We ran DFT (r2SCAN) on Ca4GaInIr2N2 (I4/mmm) (remark: doubtful: the cell and its end members may not have kept one structure) and found that its energy of mixing from Ca2IrInN and Ca2IrGaN in the P4/mmm structure is 2.364 meV/atom.